Computed values

crystal  symmetry  case  functional  remark  result
1T-tantalum disulfide  -  two-dimensional crystal, 2 layers  PBE+D3(BJ)  -  mean NN distance 2.469 Å; geometric thickness (center to center of the outermost atoms) 8.901 Å; average interlayer distance d 5.806 Å
ordered Cd₀.₅Mg₀.₅Te  P3m1  (112̄0) surface plane, 4.6 Å film  r2SCAN  doubtful: it includes the strain energy of another functional's geometry  surface formation energy 0.27 J m⁻²
ordered W₀.₅Mo₀.₅O₂  Cm  -  PET-OMAD-S+D3(BJ) (machine-learned potential)  -  bulk modulus B0 102 GPa
copper chromium diselenide  R3m  (112̄0) surface plane, 5.5 Å film  r2SCAN  -  mean density of states in a window of roughly ±0.2 eV centred on EF 0.353 states/eV per atom; spin polarization near the Fermi level 100 %; largest on-site spin moment 3.368 μB